At the PBE0-D3(BJ)//ωB97X-D3(BJ) level, the gas-phase dissociation TiCp(OMe)3 → Ti(OMe)3 + Cp (remark: not checked against measurements) shows a bond cleavage energy at 0 K of 2.89 eV.

According to ωB97M-V//ωB97X-D3(BJ), the gas-phase dissociation Hf(MeCp)2 → Hf(MeCp) + MeCp (remark: not checked against measurements; a ground state's spin is unsure) has a bond cleavage energy at 0 K of 4.45 eV.

At the PBE0-D3(BJ)//ωB97X-D3(BJ) level, the gas-phase dissociation WH4 → WH3 + H (remark: not checked against measurements) shows a bond cleavage energy at 0 K of 2.82 eV.

According to B2GP-PLYP-D3(BJ)//ωB97X-D3(BJ), the gas-phase dissociation Ta(NtBu) → Ta + NtBu (remark: not checked against measurements; an atom's spin-orbit lowering may be too small) has a bond cleavage energy at 0 K of 6.04 eV.

At the r2SCAN-D4//ωB97X-D3(BJ) level, the dissociation of SnHBr3 into SnBr3 and H in the gas phase (remark: not checked against measurements) shows a bond cleavage energy at 0 K of 2.65 eV.

According to ωB97M-V//ωB97X-D3(BJ), the dissociation of CF3SO3H into CF2SO2OH and F in the gas phase (parent molecule: trifluoromethanesulfonic acid) (remark: not checked against measurements) has a bond cleavage energy at 0 K of 5.25 eV.

According to r2SCAN-D4//ωB97X-D3(BJ), the dissociation of TiCl3(NH3) into TiCl2(NH3) and Cl in the gas phase (remark: not checked against measurements) has a bond cleavage energy at 0 K of 4.60 eV.

According to ωB97M-V//ωB97X-D3(BJ), the gas-phase dissociation SiH2(vinyl) → SiH2 + C2H3 (remark: not checked against measurements) has a bond cleavage energy at 0 K of 3.09 eV.

At the ωB97M-V//ωB97X-D3(BJ) level, the gas-phase dissociation NHEt → MeCH=NH + H (parent molecule: ethylaminyl radical) (remark: not checked against measurements) shows a bond cleavage energy at 0 K of 1.12 eV.

At the r2SCAN-D4//ωB97X-D3(BJ) level, the gas-phase dissociation SF2Br → SF2 + Br (remark: not checked against measurements) shows a bond cleavage energy at 0 K of 1.06 eV.

At the PBE0-D3(BJ)//ωB97X-D3(BJ) level, the gas-phase dissociation GeCl2(OMe) → GeCl(OMe) + Cl (remark: not checked against measurements) shows a bond cleavage energy at 0 K of 1.94 eV.

At the r2SCAN-D4//ωB97X-D3(BJ) level, the gas-phase dissociation BH2Ph → BH2 + Ph (remark: not checked against measurements) shows a bond cleavage energy at 0 K of 4.81 eV.

At the CCSD(T)//ωB97X-D3(BJ) level, the gas-phase dissociation HfOI → HfO + I (remark: not checked against measurements) shows a bond cleavage energy at 0 K of 2.62 eV.

According to B2GP-PLYP-D3(BJ)//ωB97X-D3(BJ), the dissociation of GaO2 into GaO and O in the gas phase (remark: not checked against measurements) has a bond cleavage energy at 0 K of 3.18 eV.

At the ωB97M-V//ωB97X-D3(BJ) level, the dissociation of Si(CF3)Cl3 into Si(CF3)Cl2 and Cl in the gas phase (remark: not checked against measurements) shows a bond cleavage energy at 0 K of 4.81 eV.

At the r2SCAN-D4//ωB97X-D3(BJ) level, the dissociation of GeFI3 into GeI3 and F in the gas phase (remark: not checked against measurements) shows a bond cleavage energy at 0 K of 4.68 eV.

According to ωB97M-V//ωB97X-D3(BJ), MoF5(NH2)(g) dissociating to MoF5(g) and NH2(g) (remark: not checked against measurements) has a bond cleavage energy at 0 K of 2.01 eV.

At the r2SCAN-D4//ωB97X-D3(BJ) level, W(CO)4(NH3)(g) dissociating to W(CO)4(g) and NH3(g) (remark: not checked against measurements) shows a bond cleavage energy at 0 K of 1.55 eV.

At the CCSD(T)//ωB97X-D3(BJ) level, the dissociation of InFCl2 into InCl2 and F in the gas phase (remark: not checked against measurements) shows a bond cleavage energy at 0 K of 4.54 eV.

At the PBE0-D3(BJ)//ωB97X-D3(BJ) level, the dissociation of MnCl(CO)3 into Mn(CO)3 and Cl in the gas phase (remark: not checked against measurements) shows a bond cleavage energy at 0 K of 3.93 eV.

According to B2GP-PLYP-D3(BJ)//ωB97X-D3(BJ), the gas-phase dissociation Ru(PhEt)(C4H6) → Ru(C4H6) + PhEt (PhEt: ethylbenzene, ligand: butadiene) (remark: not checked against measurements) has a bond cleavage energy at 0 K of 3.56 eV.

At the r2SCAN-D4//ωB97X-D3(BJ) level, the gas-phase dissociation Si(NEt2) → Si + NEt2 (remark: not checked against measurements) shows a bond cleavage energy at 0 K of 3.74 eV.

According to ωB97M-V//ωB97X-D3(BJ), RuCl(CO)4(g) dissociating to RuCl(CO)3(g) and CO(g) (remark: not checked against measurements) has a bond cleavage energy at 0 K of 0.89 eV.

According to PBE0-D3(BJ)//ωB97X-D3(BJ), the gas-phase dissociation AlMeF2 → AlMeF + F (remark: not checked against measurements) has a bond cleavage energy at 0 K of 6.54 eV.

According to PBE0-D3(BJ)//ωB97X-D3(BJ), the gas-phase dissociation ZrF4(SMe2) → ZrF3(SMe2) + F (remark: not checked against measurements) has a bond cleavage energy at 0 K of 6.56 eV.

According to PBE0-D3(BJ)//ωB97X-D3(BJ), the gas-phase dissociation Mo(vinyl)F5 → MoF5 + C2H3 (remark: not checked against measurements) has a bond cleavage energy at 0 K of 1.35 eV.

According to r2SCAN-D4//ωB97X-D3(BJ), the gas-phase dissociation MoCpCl(CO) → MoCl(CO) + Cp (remark: not checked against measurements) has a bond cleavage energy at 0 K of 3.68 eV.

At the r2SCAN-D4//ωB97X-D3(BJ) level, the gas-phase dissociation RuCl(NH2) → Ru(NH2) + Cl (remark: not checked against measurements) shows a bond cleavage energy at 0 K of 4.26 eV.

According to r2SCAN-D4//ωB97X-D3(BJ), the dissociation of OsO2F2 into OsO2F and F in the gas phase (remark: not checked against measurements) has a bond cleavage energy at 0 K of 3.57 eV.

According to r2SCAN-D4//ωB97X-D3(BJ), the dissociation of As(O)H into AsH and O in the gas phase (remark: not checked against measurements) has a bond cleavage energy at 0 K of 4.57 eV.

At the B2GP-PLYP-D3(BJ)//ωB97X-D3(BJ) level, the gas-phase dissociation n-C6H14 → CH3CH2CHCH2CH2CH3 + H (parent molecule: hexane) (remark: not checked against measurements) shows a bond cleavage energy at 0 K of 4.10 eV.

According to ωB97M-V//ωB97X-D3(BJ), the gas-phase dissociation CFClI2 → CFClI + I (remark: not checked against measurements) has a bond cleavage energy at 0 K of 1.79 eV.